Simulation summary

* (001) face of silicon (2×1 structure, rest of the surface covered with H), band of the rock of GeH2 bonded to two Ge (mixed with the rock of GeH3 bonded to Ge; one mode per cell) at the reacting site after the step Ge2H6(g) → Ge2H5* + H* (at the two atoms of one dimer (bare Ge and bare Ge)), 2.4 nm² cell: DFT-PBEsol (remark: not checked against measurements; the product may have lower forms) infrared intensity (per cell, field normal to the surface) 0.8 km/mol
* bare Cu(100) surface, ordered monolayer of the phosphonic acid C11H23O3P (R-PO(OH)2 → RPO3H* + ½ H2, R = undec-10-enyl), 4.51 molecules per nm², 2 per cell: r2SCAN+rVV10 on rev-vdW-DF2 geometries (remark: not checked against measurements) reaction energy per molecule (from the uncoated surface and the gas, negative if favourable) -2.88 eV, work function of the uncoated surface 4.65 eV
* quartz (silica) (P3221, #154), (Ge_Si + V_O) complex, net spin 0 μB at charge +2 and 1 μB at charge +1: hybrid DFT (HSE06) (remark: one charge is never the lowest (negative U); an unsure charge correction; other motions may carry the capture; the carrier changes its orbital on the way; one vibration describes it poorly; such barriers missed their lab check, and real ones can be far lower) Marcus capture barrier (electron capture at charge +2) 0.83 eV
* tantalum interstitial in amorphous Ti37Al27C36, relaxed from the largest voids, mean over sites: DFT (r2SCAN) (remark: not checked against measurements; a learned potential made the glass) solution energy (against bulk Ta) 0.03 eV